formula	symmetry	method	least pitch of two waveguides at 450 nm [nm]
ScNbO4	Cmmm	MPB, on r²SCAN with the gap of HSE06	562